{"compound": "Ta3V2C5", "space_group": "R-3m", "system": "neutral point defect v_C (next to 6 V), periodic cell with 40 atoms", "method": "DFT (r2SCAN)", "mean radial displacement of the defect's first coordination shell (positive outward) [Å]": 0.143, "maximum host-atom displacement [Å]": 0.143}
{"compound": "Ta3W2Mo2P7", "space_group": "P3m1", "system": "neutral P vacancy (site 1 of 7), 42-atom cell", "method": "DFT (r2SCAN)", "mean radial displacement of the defect's first coordination shell (positive outward) [Å]": 0.029, "maximum host-atom displacement [Å]": 0.135}
{"compound": "In3Ga4Sb7", "space_group": "I-4m2", "system": "neutral point defect V_Sb (site 3 of 4), periodic cell with 28 atoms", "method": "DFT (r2SCAN)", "mean radial displacement of the defect's first coordination shell (positive outward) [Å]": -0.163, "maximum host-atom displacement [Å]": 0.222}
{"compound": "Sr3Mg2Au4Ga2", "space_group": "P-3m1", "system": "neutral point defect V_Sr (next to 6 Au and 6 Ga), periodic cell with 44 atoms", "method": "DFT (r2SCAN)", "mean radial displacement of the defect's first coordination shell (positive outward) [Å]": -0.009, "maximum host-atom displacement [Å]": 0.110}
{"compound": "Fr2RbNbTe4", "space_group": "I-42m", "system": "neutral point defect Rb_Fr, periodic cell with 32 atoms", "method": "hybrid DFT (HSE06)", "mean radial displacement of the defect's first coordination shell (positive outward) [Å]": -0.140, "maximum host-atom displacement [Å]": 0.171}
{"compound": "V5Ga3", "space_group": "Fmmm", "system": "neutral point defect v_Ga (10-fold site), periodic cell with 32 atoms", "method": "DFT (r2SCAN)", "mean radial displacement of the defect's first coordination shell (positive outward) [Å]": -0.072, "maximum host-atom displacement [Å]": 0.155}
{"compound": "Al6P2As3Sb", "space_group": "P3m1", "system": "neutral point defect P_As (site 3 of 3), periodic cell with 48 atoms", "method": "DFT (r2SCAN)", "mean radial displacement of the defect's first coordination shell (positive outward) [Å]": -0.053, "maximum host-atom displacement [Å]": 0.071}
{"compound": "Lu3AlO6", "space_group": "R-3", "system": "neutral point defect V_Al (site 2 of 2), periodic cell with 40 atoms", "method": "DFT (r2SCAN)", "mean radial displacement of the defect's first coordination shell (positive outward) [Å]": 0.332, "maximum host-atom displacement [Å]": 0.368}
{"compound": "ordered TaMoS3.5Te0.5", "space_group": "P3m1", "system": "neutral point defect V_Mo (site 2 of 2), periodic cell with 36 atoms", "method": "r2SCAN+D3(BJ)", "mean radial displacement of the defect's first coordination shell (positive outward) [Å]": 0.043, "maximum host-atom displacement [Å]": 0.329}
{"compound": "cubic PuAl3", "system": "neutral point defect Pu_Al, periodic cell with 32 atoms", "method": "DFT-PBEsol", "remark": "not the ground state", "mean radial displacement of the defect's first coordination shell (positive outward) [Å]": 0.044, "maximum host-atom displacement [Å]": 0.113}
{"compound": "BaAu2Ga2", "space_group": "P4/nmm", "system": "neutral Ga vacancy (5-fold site), 40-atom cell", "method": "DFT (r2SCAN)", "mean radial displacement of the defect's first coordination shell (positive outward) [Å]": -0.040, "maximum host-atom displacement [Å]": 0.424}
{"compound": "TaNb5As2P4", "space_group": "Cm", "system": "neutral point defect V_Nb (site 3 of 5), periodic cell with 36 atoms", "method": "DFT (r2SCAN)", "mean radial displacement of the defect's first coordination shell (positive outward) [Å]": -0.013, "maximum host-atom displacement [Å]": 0.069}
{"compound": "RuIn2", "space_group": "P4/mmm", "system": "neutral point defect In_Ru, periodic cell with 24 atoms", "method": "DFT (r2SCAN)", "mean radial displacement of the defect's first coordination shell (positive outward) [Å]": 0.054, "maximum host-atom displacement [Å]": 0.271}
{"compound": "ScVCr2O6", "space_group": "R3", "system": "neutral point defect v_Sc, periodic cell with 40 atoms", "method": "DFT (r2SCAN)", "mean radial displacement of the defect's first coordination shell (positive outward) [Å]": 0.176, "maximum host-atom displacement [Å]": 0.232}
{"compound": "Pb3Mn3P2TeO14", "space_group": "P321", "system": "neutral point defect Te_Pb, periodic cell with 46 atoms", "method": "hybrid DFT (HSE06)", "remark": "not the ground state", "mean radial displacement of the defect's first coordination shell (positive outward) [Å]": -0.048, "maximum host-atom displacement [Å]": 1.266}
{"compound": "PdNiCu", "space_group": "I4mm", "system": "neutral point defect Cu_Ni, periodic cell with 27 atoms", "method": "DFT-PBEsol", "mean radial displacement of the defect's first coordination shell (positive outward) [Å]": 0.013, "maximum host-atom displacement [Å]": 0.054}
{"compound": "Ni2AgAl3", "space_group": "P3m1", "system": "neutral point defect Ni_Ag, periodic cell with 24 atoms", "method": "DFT (r2SCAN)", "mean radial displacement of the defect's first coordination shell (positive outward) [Å]": -0.057, "maximum host-atom displacement [Å]": 0.149}
{"compound": "In3Ga2AlP6", "space_group": "Pm", "system": "neutral point defect V_Ga (site 2 of 2), periodic cell with 24 atoms", "method": "DFT-PBEsol", "mean radial displacement of the defect's first coordination shell (positive outward) [Å]": -0.198, "maximum host-atom displacement [Å]": 0.421}
{"compound": "Ca2La4As3N2", "space_group": "I4/mmm", "system": "neutral point defect V_N, periodic cell with 33 atoms", "method": "DFT (r2SCAN)", "mean radial displacement of the defect's first coordination shell (positive outward) [Å]": 0.064, "maximum host-atom displacement [Å]": 0.223}
{"compound": "La2Au3ZnGa4", "space_group": "P-4m2", "system": "neutral point defect La_Au (4-fold site), periodic cell with 30 atoms", "method": "DFT (r2SCAN)", "mean radial displacement of the defect's first coordination shell (positive outward) [Å]": 0.212, "maximum host-atom displacement [Å]": 0.602}
{"compound": "TiFePt2", "space_group": "P4/mmm", "system": "neutral Fe-on-Ti antisite, 32-atom cell", "method": "DFT (r2SCAN)", "remark": "doubtful", "mean radial displacement of the defect's first coordination shell (positive outward) [Å]": -0.009, "maximum host-atom displacement [Å]": 0.040}
{"compound": "Sc3Ru4Si", "space_group": "P4/mmm", "system": "neutral point defect Ru_Si, periodic cell with 32 atoms", "method": "DFT (r2SCAN)", "mean radial displacement of the defect's first coordination shell (positive outward) [Å]": 0.046, "maximum host-atom displacement [Å]": 0.046}
{"compound": "RhAu2Bi4", "space_group": "C2/m", "system": "neutral Bi-on-Rh antisite, 28-atom cell", "method": "DFT (r2SCAN)", "mean radial displacement of the defect's first coordination shell (positive outward) [Å]": 0.281, "maximum host-atom displacement [Å]": 1.105}
{"compound": "SrRh2P2", "space_group": "I4/mmm", "system": "neutral Sr vacancy, 25-atom cell", "method": "DFT (r2SCAN)", "mean radial displacement of the defect's first coordination shell (positive outward) [Å]": 0.014, "maximum host-atom displacement [Å]": 0.171}
{"compound": "Ti2RuPt5", "space_group": "Pbam", "system": "neutral point defect Ru_Pt (site 3 of 3), periodic cell with 32 atoms", "method": "DFT (r2SCAN)", "mean radial displacement of the defect's first coordination shell (positive outward) [Å]": -0.031, "maximum host-atom displacement [Å]": 0.065}
{"compound": "TiCoPtAl", "space_group": "I-4m2", "system": "neutral Pt vacancy, 32-atom cell", "method": "DFT (r2SCAN)", "mean radial displacement of the defect's first coordination shell (positive outward) [Å]": -0.061, "maximum host-atom displacement [Å]": 0.228}
{"compound": "Mn3Ir", "space_group": "Pm-3m", "system": "neutral point defect Mn_Ir, periodic cell with 32 atoms", "method": "DFT (r2SCAN)", "mean radial displacement of the defect's first coordination shell (positive outward) [Å]": 0.011, "maximum host-atom displacement [Å]": 0.011}
{"compound": "Ti2CrCN2", "space_group": "Immm", "system": "neutral point defect Cr_Ti, periodic cell with 30 atoms", "method": "DFT (r2SCAN)", "mean radial displacement of the defect's first coordination shell (positive outward) [Å]": -0.013, "maximum host-atom displacement [Å]": 0.039}
{"compound": "ordered HfSn0.5Ge0.5O4", "space_group": "Pmmm", "system": "neutral point defect V_O (site 1 of 6), periodic cell with 24 atoms", "method": "DFT (r2SCAN)", "mean radial displacement of the defect's first coordination shell (positive outward) [Å]": -0.141, "maximum host-atom displacement [Å]": 0.717}
{"compound": "Ta2PdC", "space_group": "R-3m", "system": "neutral point defect V_Pd, periodic cell with 28 atoms", "method": "DFT (r2SCAN)", "mean radial displacement of the defect's first coordination shell (positive outward) [Å]": 0.004, "maximum host-atom displacement [Å]": 0.049}
{"compound": "HfZrSn", "space_group": "Pnma", "system": "neutral point defect Hf_Sn, periodic cell with 24 atoms", "method": "DFT (r2SCAN)", "mean radial displacement of the defect's first coordination shell (positive outward) [Å]": 0.022, "maximum host-atom displacement [Å]": 0.211}
{"compound": "Ni6InSn", "space_group": "P4/mmm", "system": "neutral point defect V_Ni (next to 8 Ni and 4 Sn), periodic cell with 32 atoms", "method": "DFT-PBEsol", "mean radial displacement of the defect's first coordination shell (positive outward) [Å]": -0.010, "maximum host-atom displacement [Å]": 0.081}